Rh<sub>2</sub>Co<sub>3</sub>Ni [C2/m], +2% uniaxial strain along [001], other dimensions held; HSE12s; electronic DOS in a window of about ±0.2 eV centered on the Fermi energy: 0.301 states/eV per atom; spin polarization P close to the Fermi level: -8.57 %; maximum local spin moment: 2.566 μ_B; strain energy: 3.011 meV/atom; σ<sub>uniaxial</sub> (tensile > 0): 3.502 GPa
LaZr3 [Cmmm]; HSE06; electronic DOS in a window of about ±0.2 eV centered on the Fermi energy: 1.124 states/eV per atom; avg. Fermi velocity v<sub>F</sub>: 4.206 10⁵ m/s
La2Rh [R-3m]; optB88-vdW; electronic DOS in a window of about ±0.2 eV centered on the Fermi energy: 1.088 states/eV per atom; avg. Fermi velocity v<sub>F</sub>: 3.456 10⁵ m/s
ZrMoS<sub>4</sub> [Pm]; SCAN+rVV10; electronic DOS in a window of about ±0.2 eV centered on the Fermi energy: 0.587 states/eV per atom
Rh2CoAl3 [P4/mmm]; r²SCAN; electronic DOS in a window of about ±0.2 eV centered on the Fermi energy: 0.231 states/eV per atom; spin polarization P close to the Fermi level: 41.90 %; maximum local spin moment: 0.681 μ_B
Ni<sub>7</sub>Ag [Fm-3m], on the lattice of Pd7Ag; GGA-PBEsol (remark: doubtful); electronic DOS in a window of about ±0.2 eV centered on the Fermi energy: 2.042 states/eV per atom
ZnPd<sub>2</sub>In [P4/mmm]; LDA; electronic DOS in a window of about ±0.2 eV centered on the Fermi energy: 0.422 states/eV per atom; avg. Fermi velocity v<sub>F</sub>: 6.646 10⁵ m/s; VRH shear modulus G: 53.42 GPa; Hill-averaged Young's modulus: 144.9 GPa; Poisson's ratio (Voigt–Reuss–Hill average): 0.357; longitudinal sound velocity v<sub>l</sub> (polycrystalline): 4.705 km s⁻¹
HfPdAgZn [F-43m]; r²SCAN; electronic DOS in a window of about ±0.2 eV centered on the Fermi energy: 0.582 states/eV per atom; avg. Fermi velocity v<sub>F</sub>: 4.974 10⁵ m/s; orientationally averaged unscreened plasma frequency: 4.928 eV; ρ × λ (directional average): 11.23 10⁻¹⁶ Ω m²
AlTe [Fm-3m]; AM05; electronic DOS in a window of about ±0.2 eV centered on the Fermi energy: 0.437 states/eV per atom; avg. Fermi velocity v<sub>F</sub>: 10.01 10⁵ m/s
CoCu<sub>5</sub> [P4/mmm], +2.25% uniaxial strain along [001]; HSE06; electronic DOS in a window of about ±0.2 eV centered on the Fermi energy: 0.316 states/eV per atom; spin polarization P close to the Fermi level: -21.94 %; maximum local spin moment: 2.307 μ_B; strain energy: 2.402 meV/atom; σ<sub>uniaxial</sub> (tensile > 0): 2.768 GPa
TiWRu<sub>4</sub>Al<sub>2</sub> [P4/mmm]; optB88-vdW; electronic DOS in a window of about ±0.2 eV centered on the Fermi energy: 0.091 states/eV per atom
Ta<sub>4</sub>V<sub>2</sub>C<sub>3</sub> [P3m1]; rev-vdW-DF2; electronic DOS in a window of about ±0.2 eV centered on the Fermi energy: 0.339 states/eV per atom
BaPtAlSn2 [Imm2], on the lattice of BaPtInSn2; LDA; electronic DOS in a window of about ±0.2 eV centered on the Fermi energy: 0.420 states/eV per atom
Ca<sub>2</sub>Zn<sub>3</sub> [P-3m1]; PBEsol+D3(BJ); electronic DOS in a window of about ±0.2 eV centered on the Fermi energy: 0.625 states/eV per atom
NaTiPoTe [R-3m]; GGA-PBEsol; electronic DOS in a window of about ±0.2 eV centered on the Fermi energy: 0.548 states/eV per atom; spin polarization P close to the Fermi level: 39.52 %; maximum local spin moment: 0.753 μ_B
W<sub>3</sub>Ti [Pm-3n]; OFR2; electronic DOS in a window of about ±0.2 eV centered on the Fermi energy: 1.063 states/eV per atom
NbMo<sub>5</sub> [Cmmm]; r2SCAN+SOC; electronic DOS in a window of about ±0.2 eV centered on the Fermi energy: 0.498 states/eV per atom
Pb<sub>2</sub>Si<sub>3</sub> [R-3m]; r2SCAN+rVV10; electronic DOS in a window of about ±0.2 eV centered on the Fermi energy: 0.054 states/eV per atom
NiAl<sub>4</sub> [I4/mmm]; MS1; electronic DOS in a window of about ±0.2 eV centered on the Fermi energy: 0.323 states/eV per atom
Pt<sub>2</sub>MgGa [P4/mmm]; mBEEF; electronic DOS in a window of about ±0.2 eV centered on the Fermi energy: 0.252 states/eV per atom
C49-TiSi<sub>2</sub>; rev-vdW-DF2; electronic DOS in a window of about ±0.2 eV centered on the Fermi energy: 0.268 states/eV per atom
Y2PdGe [Amm2]; WC; electronic DOS in a window of about ±0.2 eV centered on the Fermi energy: 0.536 states/eV per atom; avg. Fermi velocity v<sub>F</sub>: 3.300 10⁵ m/s
Hf<sub>2</sub>Pb [I4/mcm]; HSE06; electronic DOS in a window of about ±0.2 eV centered on the Fermi energy: 0.261 states/eV per atom
NbWMo4 [P3m1]; optB86b-vdW; electronic DOS in a window of about ±0.2 eV centered on the Fermi energy: 0.496 states/eV per atom